At the SOGGA level, NbCrN [P4/nmm] (-0.8% biaxial strain in the (100) plane) shows a density of states within about 0.2 eV of the Fermi level of 0.377 states/eV per atom, an energy relative to the unstrained cell of 2.575 meV/atom and a mean in-plane stress, positive in tension of -4.588 GPa.